Simulation summary

monoclinic I₂NbSeTe in C2/m, atomically thin sheet, layer count 2
functional: HSEsol
EA: 3.8 eV